{"compound": "orthorhombic Co2Pd", "space_group": "Immm", "system": "ε_biax = +3% in the (001) plane, all other strains zero", "method": "PBE", "net magnetic moment [μB per atom]": 1.3}